First-principles data

compound & space group & system & method & formation energy from the elements [eV per atom] & observed \\
\hline
tetragonal K₂(N₃)Br & P4/mbm & - & r²SCAN & -0.8 & - \\
KNaPo2 & P63/mmc & - & r2SCAN+rVV10 & -0.7 & - \\
tetragonal Rb₂NaMnF₆ & I4/mmm & - & GGA-PBE & -2.7 & - \\
monoclinic Mn₂(BF₄)F₃ & C2 & - & r2SCAN+U & -3.0 & - \\
orthorhombic MnTaF₇ & Imma & - & r2SCAN+U & -3.3 & - \\
triclinic LiAgTe₂F₁₀ & P-1 & - & HSE06+D3 & -2.1 & - \\
tetragonal Y₃SbO₄ & P4/mmm & - & GGA-PBE & -2.9 & - \\
rhombohedral ZrWC₂ & R-3m & without spin polarization & GGA-PBE & -0.4 & - \\
tetragonal Ca₁₂Pt₂Cd₃ & I4/mmm & - & r²SCAN & -0.4 & - \\
Rb2LuInBr6 & P1 & - & r2SCAN+rVV10 & -1.8 & - \\
Mn3OF5 & C2/m & - & r2SCAN+U & -2.7 & - \\
MgRh7H2 & Fm-3m & - & r²SCAN & -0.1 & - \\
orthorhombic Sc₃Co & Cmcm & - & GGA-PBEsol & -0.2 & - \\
orthorhombic Rb₂Co₂O₅ & Cccm & - & r2SCAN+U & -1.2 & - \\
tetragonal Ca₃V₂N₅ & I4/mmm & - & r²SCAN & -1.2 & - \\
tetragonal ScIn₇ & P4/mmm & - & r²SCAN & -0.2 & - \\
orthorhombic Ca₂ZnBi₂ & Pmmn & - & r²SCAN & -0.8 & - \\
trigonal SrGa₂Ge₂ & P-3m1 & - & r²SCAN & -0.4 & - \\
LiGe2N3 & Cmc21 & - & GGA-PBE & -0.3 & - \\
triclinic W₂NCl₈ & P-1 & - & r2SCAN+rVV10 & -1.1 & - \\
orthorhombic ordered Au₃I₀.₅Br₁.₅ & Cmcm & - & r2SCAN+D4 & 0.0 & - \\
NbMn6Ga2Ge4 & P6/mmm & - & r²SCAN & -0.2 & - \\
monoclinic BaBOF₃ & Cc & - & r²SCAN & -3.6 & - \\
orthorhombic arsenious oxide (As₂O₃) & P2₁2₁2 & - & r2SCAN+D4 & -1.2 & As2O3 (claudetite (monoclinic), P21/c): formation enthalpy = -655.67 kJ/mol (298 K) \\
monoclinic BeWCl₅ & C2/m & - & r2SCAN+U+rVV10 & -1.3 & - \\
orthorhombic SrB₃PO₈ & P2₁2₁2₁ & - & r²SCAN & -2.7 & - \\
rhombohedral Ba₂LuBiO₆ & R-3 & - & r²SCAN & -2.7 & - \\
ThRhSb & F-43m & - & r²SCAN & -1.2 & - \\
hexagonal Ir₂Pt₇B & P-6m2 & - & r²SCAN & 0.0 & - \\
tetragonal Tl₂MnSnTe₄ & I-42m & - & r²SCAN & -0.4 & - \\
rhombohedral Li₂FeCrO₄ & R-3m & - & r2SCAN+U & -2.2 & - \\
monoclinic CaBeVN₃ & P2₁ & - & r²SCAN & -1.3 & - \\